Task: estimate the DFT-r2SCAN result for CaSn2S4 (Ama2).
Answer: a-axis lattice constant 9.658 Å, lattice constant b 10.10 Å and length of lattice vector c 7.299 Å

Q: What does vdW-DF-cx give for Ti3Se2S3Te (P1) (remark: doubtful: it includes the strain energy of another functional's geometry)?
A: The mixing energy relative to Ti$_{3}$S$_{5}$Te and Ti$_{3}$Se$_{5}$Te in the P31m structure is 0.362 meV atom⁻¹.

Q: What does vdW-DF3-opt2 give for Ta substituting for Nb (6-fold site) in CsSr2Nb3O10 (P4/mmm) (1 in 6) (remark: doubtful: it includes the strain energy of another functional's geometry)?
A: The energy of substitution is -0.64 eV.

Task: estimate the DFT-HSE06 result for the In$_\text{Ge}$ defect in Cd$_{2}$GeAs$_{4}$ (Pnma) (1 out of 4) (remark: doubtful: it includes the strain energy of another functional's geometry).
Answer: energy of substitution 0.43 eV

Task: estimate the DFT-PBEsol result for the (010) face of IrAsTe (P2$_{1}$/c) (d$_{slab}$ = 12.3 Å) (remark: doubtful: the gap is so narrow that the bands may be crossed or inverted).
Answer: theoretical E$_{g}$ (direct) 0.087 eV

Task: estimate the DFT-r2SCAN result for BaMg$_{6}$Ag$_{4}$ (P$\bar{6}$m2).
Answer: a-axis lattice constant 7.925 Å and length of lattice vector c 4.611 Å

Task: estimate the MS-B86bl result for TiNb$_{3}$Mo$_{2}$Al$_{4}$ (P1) (remark: doubtful: it includes the strain energy of another functional's geometry).
Answer: mixing energy relative to Ti$_{2}$MoAl$_{2}$ and Nb$_{2}$MoAl$_{2}$ in the C2/m structure 1.051 meV atom⁻¹

Q: What does DFT-HSE06 give for the (100) face of Nb$_{4}$Mo (I4/m) (d$_{slab}$ = 10.9 Å) (remark: doubtful: it includes the strain energy of another functional's geometry)?
A: The surface energy γ is 2.77 J/m^2.

Task: estimate the DFT-r2SCAN result for the neutral Ge$_\text{Co}$ defect (next to 2 As and 2 Ge) in La$_{2}$Co$_{4}$Ge$_{3}$As (P4mm) (30-atom simulation cell).
Answer: mean outward NN displacement Δr around the defect 0.209 Å and maximum host-atom displacement Δr$_{max}$ 0.237 Å

Task: estimate the SOGGA result for the (110) face of CaPb (P4/mmm) (d$_{slab}$ = 15.1 Å) (remark: doubtful: it includes the strain energy of another functional's geometry).
Answer: surface energy γ 0.60 J/m^2

Task: estimate the DFT-HSE06 result for the neutral v$_\text{Te}$ defect (site 5 of 5) in Cd$_{4}$Hg$_{3}$Se$_{2}$Te$_{5}$ (P1) (28-atom simulation cell).
Answer: theoretical width of the largest electronic gap close to E$_{F}$ 1.236 eV and theoretical electronic gap between occupied and empty levels 1.236 eV

Q: What does DFT-r2SCAN give for LaRbS2(11-20) (R-3m, rhombohedral) (8.5 Å thick film)?
A: The surface energy γ is 0.64 J/m^2.

Task: estimate the PET-OMat-S (machine-learned potential) result for the Hg$_\text{In}$ defect in Ba$_{2}$InSbO$_{6}$ (Fm$\bar{3}$m) (1 out of 4).
Answer: energy of substitution 4.32 eV

Q: What does DFT (LDA) give for the (100) face of GaAlBAs$_{3}$ (Imm2) (d$_{slab}$ = 3.8 Å) (remark: doubtful: it includes the strain energy of another functional's geometry)?
A: The surface energy γ is 0.72 J/m^2.

Task: estimate the HISS result for the (100) face of K$_{2}$MnI$_{5}$ (I4mm) (d$_{slab}$ = 4.2 Å).
Answer: electron affinity (EA) 5.76 eV

Task: estimate the OFR2 result for Li substituting for Al in A15 Nb3Al (Pm-3n) (12.5% Li).
Answer: electronic density of states near the Fermi level (within about 0.4 eV) 1.267 states/eV per atom